Computed values

Crystal; Symmetry; Case; Method; Result
CaHgO2 (11-20) surface; P63/mmc; 5.3 Å film; MACE-MPA-0 (machine-learned potential); γ_surf 0.62 J/m²
scheelite-type LuVO4; -; substitutional Er impurity at the vanadium site (Er_V), 1 in 8; DFT (PBEsol); "net magnetic moment of the simulation cell (spin only) 5 Bohr magnetons; largest atomic spin magnetic moment 3.098 Bohr magnetons"